Computed values

We ran PBEsol on the (10-12) facet of hexagonal Zr4HgN3 (P6_3/mmc) and found that its surface energy is 1.95 J m-2.

We ran r2SCAN on BaW6N9 (P-62m) and found that its bulk modulus B is 182 GPa.

When the (10-14) facet of rhombohedral NdCsTe2 (R-3m) is calculated with r2SCAN (remark: 4f levels left out), the valence band maximum below the vacuum level is 4.51 eV.

We ran r2SCAN on monoclinic Pd2CsSb2 (C2/m) and found that its volume is 30.7 Å³ per atom.